Calculated properties

At the rev-vdW-DF2//r2SCAN+rVV10 level, the reaction [C6H5N]H* + Hf(NMe2)4 → [C6H5N]Hf(NMe2)3* + HNMe2 (Hf(NMe2)4 = tetrakis(dimethylamido)hafnium) at a full inhibitor layer of aniline (bound by aniline → C6H6N* + H*; 3.6 per nm²), less one molecule per cell, on bare CoSi2(111) slab with a Si-Co-Si top trilayer (1.10 nm² of surface per supercell) (remark: not checked against measurements; an unconfirmed saddle; the true top may be higher) shows an apparent activation energy relative to the separated reactants of -0.13 eV and a reaction barrier from the adsorbed state of 0.69 eV.
At the RPBE//r2SCAN+rVV10 level, the reaction Ru(acac)2(CO)2 → Ru(acac)2(CO)* + CO* (Ru(acac)2(CO)2 = bis(acetylacetonato)dicarbonylruthenium) on Pt(111) (clean surface) (1.67 nm² of surface per supercell) (remark: r2SCAN+rVV10 missed its lab check on barriers; its electronic state is in doubt) shows an apparent activation energy relative to the separated reactants of 1.65 eV.
According to r2SCAN+rVV10, the reaction MoCl5 → MoCl4* + Cl* at a full inhibitor layer of ethanol (bound by EtOH → C2H5O* + H*; 5.1 per nm²) on bare C54-TiSi2(001) (1.57 nm² cell) (remark: not checked against measurements; the inhibitors move aside, over an unknown barrier; the slab has a lower form; the top may be a constrained point on the way into the layer) has an apparent activation energy relative to the separated reactants of -1.03 eV and an increase in TS energy caused by the inhibitor, relative to the uninhibited surface, each at its best site of 6.23 eV.
According to optB88-vdW//r2SCAN+rVV10, the reaction Hf(NMe2)4 → C8H23HfN4* + H* (by C-H scission; Hf(NMe2)4 = tetrakis(dimethylamido)hafnium) at a full inhibitor layer of 1-octanethiol (bound by OctSH → C8H17S* + ½ H2; 5.7 per nm²) on Ru(0001) (clean surface) (1.57 nm² of surface per supercell) (remark: not checked against measurements; a structure isn't fully relaxed; from a constrained structure, not a true saddle; the inhibitors move aside, over an unknown barrier) has an apparent activation energy relative to the separated reactants of 5.57 eV, a reaction barrier from the adsorbed state of 6.27 eV and an increase in TS energy caused by the inhibitor, relative to the uninhibited surface, each at its best site of 8.30 eV.
According to rev-vdW-DF2//r2SCAN+rVV10, the reaction [C4H10O3P]* + HfI4 → I* + [C4H10O3P]HfI3* at a full inhibitor layer of butylphosphonic acid (bound by BuPO3H2 → PC4H10O3* + ½ H2; 5.4 per nm²), less one molecule per cell, on Cu(111) (clean surface) (1.48 nm² of surface per supercell) (remark: not checked against measurements; a lower path may exist; the reference layer relaxed to a lower form; the top may be a constrained point on the way into the layer) has an apparent activation energy relative to the separated reactants of 2.07 eV.
At the r2SCAN+rVV10 level, the reaction HfCp(NMe2)3 → Hf(C5H5)(NMe2)2* + NMe2* (HfCp(NMe2)3 = (cyclopentadienyl)tris(dimethylamido)hafnium) on native oxide of Co metal (wurtzite CoO(0001) model, 5.7 bridging OH groups per nm²) (1.40 nm² of surface per supercell) (remark: this method missed its lab check on barriers; a lower path may exist) shows an apparent activation energy relative to the separated reactants of -1.31 eV.
At the r2SCAN+rVV10 level, the reaction MoCl5 → MoCl4* + Cl* at a full inhibitor layer of acetylacetone (enol) (bound by Hacac + OH* → C5H7O2* + H2O; 2.5 per nm²), less one molecule per cell, on model ruthenium native oxide, disordered RuO2 on Ru(0001), OH density 3.8 per nm² (1.57 nm² of surface per supercell) (remark: not checked against measurements; one patch of a glass that a learned potential made) shows an apparent activation energy relative to the separated reactants of -1.44 eV, a reaction barrier from the adsorbed state of 0.75 eV and an increase in TS energy caused by the inhibitor, relative to the uninhibited surface, each at its best site of 0.81 eV.
According to r2SCAN+rVV10, the reaction [C5H14NSi]* + MoO2Cl2 → Cl* + [C5H14NSi]MoO2Cl* at a full inhibitor layer of (dimethylamino)trimethylsilane (bound by SiMe3(NMe2) → SiC5H14N* + ½ H2; 1.9 per nm²) on Ir(111) (clean surface) (1.59 nm² of surface per supercell) (remark: not checked against measurements; an unconfirmed saddle) has an apparent activation energy relative to the separated reactants of 0.21 eV and a reaction barrier from the adsorbed state of 1.21 eV.
At the HSE06-D3(BJ)//r2SCAN+rVV10 with a ωB97M-V cluster correction level, the reaction RuH(dmpd)* + H2 → RuH2* + Hdmpd on Si(100)-(2×1), with one H on each dimer atom, carrying the product of Si-H* + Ru(dmpd)2 → Si-Ru(dmpd)* + Hdmpd (with further changes of bonds) (1.18 nm² cell) (remark: not checked against measurements; a higher saddle may lie on the way; other bonds change too; the precursor's own reaction is doubtful) shows an apparent activation energy relative to the separated reactants of 1.02 eV.
At the rev-vdW-DF2//r2SCAN+rVV10 level, the reaction Ru(tmm)(CO)3 → Ru(tmm)(CO)2* + CO* (Ru(tmm)(CO)3 = tricarbonyl(trimethylenemethane)ruthenium) on bare tetragonal W2N(001), of the β-Mo2N type (1.46 nm² cell) (remark: r2SCAN+rVV10 missed its lab check on barriers; an unconfirmed saddle; its electronic state is in doubt; the saddle may be that of another motion; the slab has a lower form) shows an apparent activation energy relative to the separated reactants of -3.59 eV.
At the r2SCAN+rVV10 level, the reaction Ru(cymene)(chd) → Ru(chd)* + cymene* (Ru(cymene)(chd) = (1,3-cyclohexadiene)(p-cymene)ruthenium) on Mo(110) (clean surface) (1.12 nm² of surface per supercell) (remark: this method missed its lab check on barriers; a higher saddle may lie on the way; crowded by its periodic images) shows an apparent activation energy relative to the separated reactants of -2.70 eV.
According to rev-vdW-DF2//r2SCAN+rVV10, the reaction MoO2(acac)2 → C10H13MoO6* + H* (by C-H scission; MoO2(acac)2 = bis(acetylacetonato)dioxomolybdenum) at a full inhibitor layer of (dimethylamino)trimethylsilane (bound by SiMe3(NMe2) → SiC5H14N* + ½ H2; 2.0 per nm²), less one molecule per cell, on W(110) (clean surface) (1.48 nm² of surface per supercell) (remark: not checked against measurements) has an apparent activation energy relative to the separated reactants of -4.31 eV, a reaction barrier from the adsorbed state of 0.25 eV, an increase in TS energy caused by the inhibitor, relative to the uninhibited surface, each at its best site of 1.11 eV and a reaction energy from the separated reactants to the adsorbed products of -5.12 eV.
According to rev-vdW-DF2//r2SCAN+rVV10, the reaction MoO2Cl2 → MoO2Cl* + Cl* at a full inhibitor layer of butanethiol (bound by BuSH + OH* → C4H9S* + H2O; 3.8 per nm²) on monoclinic HfO2(-111) hydroxylated to 2.3 OH/nm² at terminal sites and 2.3 OH/nm² at bridging sites (1.31 nm² of surface per supercell) (remark: not checked against measurements; the top may be a constrained point on the way into the layer; the top of the way in, as none of the reaction's own was located) has an apparent activation energy relative to the separated reactants of -0.26 eV.
At the r2SCAN+rVV10 level, the reaction Hf(NEtMe)4 → C12H31HfN4* + H* (by C-H scission; Hf(NEtMe)4 = tetrakis(ethylmethylamido)hafnium) on bare WC(0001), ending in W (0.88 nm² cell) (remark: this method missed its lab check on barriers; crowded by its periodic images) shows an apparent activation energy relative to the separated reactants of -3.53 eV.
According to r2SCAN+rVV10, the reaction [C6H5N]H* + ZnEt2 → [C6H5N]ZnEt* + C2H6 (ZnEt2 = diethylzinc) at a full inhibitor layer of aniline (bound by aniline → C6H6N* + ½ H2; 4.5 per nm²), less one molecule per cell, on bare TiN(100) (1.78 nm² cell) (remark: not checked against measurements) has an apparent activation energy relative to the separated reactants of 0.69 eV and a ΔE_rxn (separated reactants → separated products) of -1.46 eV.
According to rev-vdW-DF2//r2SCAN+rVV10, the reaction [C4H9S]* + MoCl5 → Cl* + [C4H9S]MoCl4 at a full inhibitor layer of butanethiol (bound by BuSH → C4H9S* + ½ H2; 6.5 per nm²), less one molecule per cell, on bare NiAl(110) slab (0.92 nm² of surface per supercell) (remark: not checked against measurements; a lower path may exist; from a constrained structure, not a true saddle; the reference layer relaxed to a lower form; the top may be a constrained point on the way into the layer) has an apparent activation energy relative to the separated reactants of 0.21 eV.
According to r2SCAN+rVV10, the reaction Ru(C5H5)* + H2 → RuH* + CpH on amorphous TiO2 with 4.1 OH per nm², carrying the product of O-H* + RuCp2 → O-Ru(C5H5)* + CpH (1.46 nm² cell) (remark: not checked against measurements; a higher saddle may lie on the way; one patch of a glass that a learned potential made; the reference surface relaxed to a lower form) has an apparent activation energy relative to the separated reactants of 0.95 eV.
According to HSE06-D3(BJ)//r2SCAN+rVV10, the reaction O-[C3H9Si]* + ZrCp(NMe2)3 → O-Zr(C5H5)(NMe2)2* + [C3H9Si]NMe2 (ZrCp(NMe2)3 = (cyclopentadienyl)tris(dimethylamido)zirconium) at a full inhibitor layer of (dimethylamino)trimethylsilane (bound by SiMe3(NMe2) + H* → SiC3H9* + C2H7N; 2.8 per nm²), less one molecule per cell, on a-SiO2 (4.1 OH/nm²) (1.45 nm² of surface per supercell) (remark: not checked against measurements; a higher saddle may lie on the way; from a constrained structure, not a true saddle; one patch of a glass that a learned potential made; the slab has a lower form) has an apparent activation energy relative to the separated reactants of 2.15 eV and a reaction barrier from the adsorbed state of 3.00 eV.
At the optB88-vdW//r2SCAN+rVV10 level, the reaction Hf(NMe2)4 → C8H23HfN4* + H* (by C-H scission; Hf(NMe2)4 = tetrakis(dimethylamido)hafnium) at a full inhibitor layer of butanal (bound by butanal → C4H7O* + ½ H2; 6.1 per nm²) on bare Co(0001) (1.47 nm² cell) (remark: not checked against measurements; a structure isn't fully relaxed; from a constrained structure, not a true saddle; the inhibitors move aside, over an unknown barrier) shows an apparent activation energy relative to the separated reactants of 4.49 eV and a reaction barrier from the adsorbed state of 5.27 eV.
At the r2SCAN+rVV10 level, the reaction O-H* + HfCp(NMe2)3 → O-Hf(NMe2)3* + CpH (HfCp(NMe2)3 = (cyclopentadienyl)tris(dimethylamido)hafnium) on (0001) facet of hexagonal La2O3 bearing 10.0 hydroxyl (OH) groups per square nanometer (1.20 nm² of surface per supercell) (remark: this method missed its lab check on barriers; a lower path may exist; other bonds change too; the slab has a lower form; the surface has many forms, and lower ones may exist) shows an apparent activation energy relative to the separated reactants of -0.67 eV.
According to r2SCAN+rVV10, the reaction N-[C6H12BO2]* + Ru(EtCp)2 → N-Ru(EtCp)* + [C6H12BO2]EtCp (Ru(EtCp)2 = bis(ethylcyclopentadienyl)ruthenium) at a full inhibitor layer of pinacolborane (bound by HBpin + H* → BC6H12O2* + H2; 1.7 per nm²), less one molecule per cell, on a-Si3N4 with an areal density of 4.3 per nm² for NH2 and 4.3 per nm² for NH (1.16 nm² of surface per supercell) (remark: not checked against measurements; from a constrained structure, not a true saddle; its edge-sharing tetrahedra may be unusually reactive; one patch of a glass that a learned potential made; the slab has a lower form) has an apparent activation energy relative to the separated reactants of 5.08 eV and a reaction barrier from the adsorbed state of 6.20 eV.
At the rev-vdW-DF2//r2SCAN+rVV10 level, the reaction Ru(PhEt)(Et-chd) → Ru(PhEt)* + Et-chd (with further changes of bonds; Ru(PhEt)(Et-chd) = (1-ethyl-1,4-cyclohexadiene)(ethylbenzene)ruthenium) on fully OH-covered 4H-SiC(0001) with one OH on each top Si site (0.98 nm² of surface per supercell) (remark: r2SCAN+rVV10 missed its lab check on barriers; a lower path may exist; from a constrained structure, not a true saddle; on the hexagonally stacked one of this polytype's two terraces) shows an apparent activation energy relative to the separated reactants of 2.05 eV.
According to r2SCAN+rVV10, the reaction [C8H19O3P]* + Mo(CO)6 → [C8H19O3P]Mo(CO)5* + CO at a full inhibitor layer of octylphosphonic acid (bound by OctPO3H2 → OctPO3H2*; 4.5 per nm²) on a-Al2O3 (7.2 OH/nm²) (1.11 nm² of surface per supercell) (remark: not checked against measurements; from a constrained structure, not a true saddle; one patch of a glass that a learned potential made; the reference layer relaxed to a lower form; the slab has a lower form) has an apparent activation energy relative to the separated reactants of 4.40 eV and a reaction barrier from the adsorbed state of 4.92 eV.
At the rev-vdW-DF2//r2SCAN+rVV10 level, the reaction Hf(NMe2)4 → Hf(NMe2)3* + NMe2* (Hf(NMe2)4 = tetrakis(dimethylamido)hafnium) at a full inhibitor layer of aniline (bound by aniline → C6H6N* + ½ H2; 3.9 per nm²) on bare cubic-phase TaN(100) with a distortion (1.54 nm² of surface per supercell) (remark: not checked against measurements; a structure isn't fully relaxed; from a constrained structure, not a true saddle; its electronic state is in doubt; the ideal slab's distortion is peculiar to this cell) shows an apparent activation energy relative to the separated reactants of 3.72 eV, a reaction barrier from the adsorbed state of 4.37 eV and an increase in TS energy caused by the inhibitor, relative to the uninhibited surface, each at its best site of 6.20 eV.
At the rev-vdW-DF2//r2SCAN+rVV10 level, the reaction Ge-H* + MoO2Cl2 → Ge-MoO2Cl* + HCl on Si0.5Ge0.5(100) carrying OH on the Si and H on the Ge of each dimer, alternately on either side of the row (1.22 nm² of surface per supercell) (remark: r2SCAN+rVV10 missed its lab check on barriers; a lower path may exist; one random arrangement of the alloy) shows an apparent activation energy relative to the separated reactants of 0.30 eV.